Q: What does r2SCAN+rVV10 give for one Cl atom on a free-standing trigonal prismatic (1H) WSe2 monolayer with one top-plane Se atom removed (landing position, incidence from above)?
A: The μ_anti,max (PAW sphere) is 0.09 Bohr magnetons and the max. local moment magnitude (PAW sphere) is 0.33 Bohr magnetons.

Task: estimate the HSE06-D3(BJ) on r2SCAN+rVV10 geometries result for one N2 molecule on free-standing monolayer 1H-MoS2, one-ring hole (three Mo plus three S columns) (chemisorbed) (remark: one such state, which may not be the lowest).
Answer: μ_anti,max (PAW sphere) 0.81 Bohr magnetons, max. local moment magnitude (PAW sphere) 0.81 Bohr magnetons and calculated zone-center energy gap in a periodic sheet of 72 atoms 0.93 eV